With r2SCAN, we obtain for Ag1 Au1 Ba1 Sn2 (space group I-4m2, No. 119) a principal EFG component Vzz at the Sn site of 9.87 ×10²¹ V/m² and a Sn quadrupolar asymmetry parameter ηQ of 0.58.
With r2SCAN, we obtain for Al14 Co3 Y2 (space group P63/mmc, No. 194) a principal EFG component Vzz at the Co site of 1.13 ×10²¹ V/m², a Co quadrupolar asymmetry parameter ηQ of 0.43, a magnitude of the Co quadrupole coupling constant of 11.5 MHz and a position of the highest-frequency peak in the cobalt NQR spectrum of 2.42 MHz.